HSE06 on r2SCAN geometries run on amorphous InGaZnO4 quenched at 270 K/ps, O atom (bonded to 1 In, 1 Ga and 1 Zn; to 2 In, 1 Ga and 1 Zn without the defect; 3.06 Å from the defect) at an O vacancy holding two H (charge 0; as two H on metals; the missing O was bonded to 2 In and 1 Ga; nearest metals Ga at 1.8 Å, In at 2.3 Å, Zn at 2.8 Å, In at 2.9 Å and Zn at 3.5 Å) (remark: such values missed their lab check; a learned potential made the glass; includes a lasting rearrangement of the glass) finished: electric quadrupole coupling constant C_Q of the O-17 nucleus = 3.32 MHz
HSE06 on r2SCAN geometries run on amorphous multicomponent oxide with In, Ga and Zn cations in a mole ratio of 3:1:2, O atom (bonded to 3 In; to 3 In and 1 Zn without the defect; 3.56 Å from the defect) at interstitial H (charge +1; as a hydroxyl; nearest metals Zn at 2.2 Å, Ga at 2.5 Å, In at 2.6 Å, In at 2.9 Å and In at 2.9 Å) (remark: such values missed their lab check; a learned potential made the glass) finished: electric quadrupole coupling constant C_Q of the O-17 nucleus = 4.18 MHz
r2SCAN run on amorphous multicomponent oxide with In, Ga and Zn cations in a mole ratio of 1:3:6, O atom (bonded to 1 Ga and 2 Zn; 2.73 Å from the defect) at an O vacancy holding one H (charge -1; as H on metal; the missing O was bonded to 1 Ga and 3 Zn; nearest metals Ga at 1.8 Å, Zn at 1.9 Å, Zn at 2.2 Å, Zn at 2.6 Å and Zn at 3.3 Å) (remark: such values missed their lab check; a learned potential made the glass; metals trap two of the electrons, and in HSE06 such forms are almost never as stable as charge +1) finished: electric quadrupole coupling constant C_Q of the O-17 nucleus = 4.56 MHz, electric field gradient asymmetry parameter = 0.81